First-principles data

Compound	System	Method	Remark	C_Q(⁶⁷Zn) [MHz]
low-density a-InGaZnO4 model with ρ = 5.24 g·cm⁻³	Zn atom (bonded to 4 O; 3.06 Å from the defect) at an O vacancy (charge +2; the missing O was bonded to 1 In, 1 Ga and 1 Zn; nearest metals In at 2.2 Å, Zn at 2.2 Å, Ga at 2.8 Å, Zn at 3.1 Å and In at 3.5 Å)	HSE06 on r2SCAN geometries	such values missed their lab check; a learned potential made the glass; includes a lasting rearrangement of the glass; the sign means little, as η is near 1	-24.7